First-principles data

Q: What does r²SCAN with spin-orbit coupling give for Hg2SiTe4 (I-4)?
A: The linear coefficient of the valence edge's spin splitting in r2SCAN is 0.10 eV Å and the valley splitting of the valence edge in r2SCAN is 0.000 meV.